DFT results

| Compound | Space group | Functional | Calculated band gap [eV] |
|---|---|---|---|
| W3VS6Se2 | P3m1, no. 156 | HSEsol | 0.00 |